Calculated properties

PBEsol on HSE06 geometries run on monoclinic zirconium(IV) oxide [No. 14], palladium-on-zirconium substitution, charge +2, spin 1, about C1 symmetry, nucleus: Zr with 7 O at 2.03 to 2.33 Å, 2.33 Å from the atom with the most spin (remark: not checked against measurements; a lower, rearranged state exists) finished: ⁹¹Zr quadrupole coupling constant CQ = -47.2 MHz